{"formula": "unsupported (101) nanosheet comprising 8 cationic layers of orthorhombic Pca21-ZrO2", "case": "polar axis c, with 1 × (NH2⁻ added on the positive face and H⁺ added on the negative face) per 37 Å² cell", "xc": "r2SCAN+rVV10", "remark": "not checked against measurements", "cation layer 1–2 spacing change vs. bulk (layer 1 at the positive polar face) [%]": -9.0, "cation layer 2–3 spacing change vs. bulk (layer 1 at the positive polar face) [%]": 1.9, "cation layer 3–4 spacing change vs. bulk (layer 1 at the positive polar face) [%]": 0.2, "cation layer 4–5 spacing change vs. bulk (layer 1 at the positive polar face) [%]": 0.3, "cation layer 5–6 spacing change vs. bulk (layer 1 at the positive polar face) [%]": -1.7, "cation layer 6–7 spacing change vs. bulk (layer 1 at the positive polar face) [%]": 5.2}
{"formula": "polar orthorhombic (Pca21) Hf0.5Zr0.5O2 with Sc on 6.25% of the cation sites and compensating vacancies on 1.56% of the O sites", "case": "(111) film at 0% biaxial strain, one quasi-random Hf15Zr15Sc2O63 cell", "xc": "r²SCAN", "remark": "not checked against measurements", "mean static k value at fixed strain": 23.4, "static relative permittivity ε_r along the film normal at constant strain": 23.0, "orientationally averaged ε_∞": 4.83, "static dielectric constant for E ∥ a (long axis), clamped cell": 20.3, "strain-clamped static dielectric constant ε_bb": 24.8, "static dielectric constant along the polar c axis at fixed strain": 25.1}
{"formula": "isolated system of one neutral titanium atom and one neutral iron atom", "case": "lowest electronic state found, relative to the separate atoms", "xc": "scalar-relativistic MP2", "remark": "not checked against measurements", "interaction energy at a separation of 0.25 Å [eV]": 6534.7, "interaction energy at a separation of 0.3 Å [eV]": 4180.0, "interaction energy at a separation of 0.35 Å [eV]": 2802.9, "interaction energy at a separation of 0.4 Å [eV]": 1968.8, "interaction energy at a separation of 0.45 Å [eV]": 1435.9, "interaction energy at a separation of 0.5 Å [eV]": 1046.6}
{"formula": "isolated neutral Zr–Zr atom pair", "case": "lowest electronic state found, relative to the separate atoms", "xc": "scalar-relativistic MP2", "remark": "not checked against measurements", "interaction energy at a separation of 0.3 Å [eV]": 9835.8, "interaction energy at a separation of 0.5 Å [eV]": 2387.3, "interaction energy at a separation of 0.6 Å [eV]": 1313.4, "interaction energy at a separation of 0.7 Å [eV]": 788.1, "interaction energy at a separation of 0.8 Å [eV]": 492.7, "interaction energy at a separation of 0.9 Å [eV]": 310.1}
{"formula": "Au2 cluster on Co(0001)", "case": "lowest form found, unreacted with the surface", "xc": "r2SCAN+rVV10", "remark": "this method missed its lab check", "binding energy per atom relative to isolated adatoms (positive = bound) [eV]": 0.05, "ΔE for detaching one adatom to infinite separation on the surface [eV]": 0.09, "energy per atom above the bulk-metal reference [eV]": 0.17, "E_b/n relative to isolated gas-phase atoms (positive = bound) [eV]": 3.65}
{"formula": "an interstitial O2 molecule in amorphous In-Ga-Zn oxide (In:Ga:Zn = 2:1:2)", "case": "charge -1, as a superoxide ion, with O bonded to Zn at 2.47 Å, and O bonded to Zn at 2.04 Å, Zn at 2.16 Å", "xc": "r²SCAN", "remark": "a learned potential made the glass; in a larger cell the conduction band may take its electrons", "distance between the two bonded oxygen atoms [Å]": 1.329, "highest local vibrational mode frequency of the defect (harmonic, frozen host) [1/cm]": 1157, "average partial charge of that oxygen from Bader analysis [e]": -0.41}
{"formula": "WSi2", "sg": "I4/mmm", "case": "Co migration by the vacancy mechanism, on W's site, paired with a vacancy of W", "xc": "r²SCAN", "remark": "this method missed its lab check; may not be converged with the cell's size; an upper bound", "Q at fixed vacancy concentration [eV]": 6.68}
{"formula": "(2×1)-reconstructed Si(100) carrying one F on every dimer atom", "case": "etch step (*Ge)2SiF2 + HF(g) → (*Ge)SiF3 + *GeH (HF breaking the Si-Ge back bond; once the site has reacted with 1 F2; Ge in place of two of the site's Si neighbours), 1.18 nm² cell", "xc": "r2SCAN+rVV10", "remark": "not checked against measurements", "binding energy of the reactant on the surface before reaction (negative if bound) [eV]": -0.37, "ΔE from the separated reactants to the product [eV]": -1.16}
{"formula": "ruthenocene (RuCp2) on the adsorbate-free W(110) surface", "case": "coverage 0.88 per nm², intact", "xc": "rev-vdW-DF2", "remark": "partly dissociated, with a bond stretched by over 18%", "shortest adsorbate–surface Ru–W distance [Å]": 2.67}
{"formula": "first transition state in the aqueous cleavage of the Si-O bond of Si(OH)-O at a bridgehead of the cage Si(OSiH2O)3SiH (a cluster model of SiO2) by HF2⁻", "case": "3 further explicit waters, etchant at 1 mol/L, associative path; at this point: Si-F forms", "xc": "B3LYP-D4/C-PCM", "silicon–oxygen separation along the bond to the leaving group [Å]": 1.653, "absolute value of the imaginary frequency [1/cm]": 121, "forming Si–F bond distance [Å]": 2.122, "angle between the forming bond and the leaving-group bond [°]": 82}
{"formula": "wurtzite GaN with Sc on 41.7% of the cation sites, with the dopants filling whole columns along c", "case": "stress-free, Ga28Sc20N48 cell, single domain", "xc": "r2SCAN+rVV10", "remark": "not checked against measurements", "e33 [C/m²]": 1.97, "e31 [C/m²]": -0.56, "e15 [C/m²]": -0.25, "effective e31 of a clamped film [C/m²]": -1.72}
{"formula": "non-crystalline In-Zn oxide of metal composition In:Zn = 1:1", "case": "O atom (bonded to 1 In and 3 Zn at 1.90 to 2.17 Å), defect-free, quenched sample 2", "xc": "HSE06 on r2SCAN geometries", "remark": "such values missed their lab check; a learned potential made the glass", "electric quadrupole coupling constant C_Q of the O-17 nucleus [MHz]": 4.48}
{"formula": "amorphous HfO2", "case": "reaction Hf-O + NH3 → Hf-NH2 + H-O of one molecule with one Hf-O bond, at one 1.92 Å bond picked for a low transition state and for a low product, with the attacked Hf bonded to 7 O, and the leaving O to 2 Hf at an angle of 113° to the bond, at the transition state", "xc": "r2SCAN+rVV10", "remark": "a learned potential made the glass; other bonds change too; the attacked bond doesn't fully break", "Bader effective charge of the Hf being attacked [e]": 2.63, "net Bader charge on the departing O [e]": -1.31, "Bader charge on the N atom of the molecule [e]": -1.45, "partial charge (Bader) on the transferred H [e]": 0.62}
{"formula": "the reaction Ta(NH)F4* → TaNF4* + H* on N-terminated ε-TaN(10-11)", "xc": "optB88-vdW//rev-vdW-DF2", "remark": "this method puts whole depositions too far uphill", "reaction energy with each species adsorbed separately [eV]": -0.94}
{"formula": "isolated system of one neutral rubidium atom and one neutral barium atom", "case": "lowest electronic state found, spin-unrestricted", "xc": "scalar-relativistic r2SCAN", "N↑ − N↓ at 0.9 Å separation": 1, "N↑ − N↓ at 1 Å separation": 1, "N↑ − N↓ at 1.1 Å separation": 1, "N↑ − N↓ at 1.2 Å separation": 1, "N↑ − N↓ at 1.3 Å separation": 1, "N↑ − N↓ at 1.4 Å separation": 3}
{"formula": "[HfF2(OH)2(H2O)2](aq)", "case": "octahedral, singlet", "xc": "ωB97M-V/SMD//B3LYP-D4 with 12 explicit outer waters", "total charge on the outer waters from IAO population analysis [e]": 0.20}